DFT results

Crystal; System; Functional; Remark; Final-state energy relative to the isolated neutral dangling bond, gas-phase H2 and a hole at the InP VBM [eV]
an In dangling bond (backed by two P and one O) near the interface of Al2O3 on In-terminated InP(001); 0.4 Å into the InP from interface 2, the lower cation-terminated (001) face of InP against Al2O3, total charge +1, reaction: In-H + H on an anion → bare In + H2; HISS; "one path at one site in one model; the atom ends bonded to another, not bare; not checked against measurements"; -1.81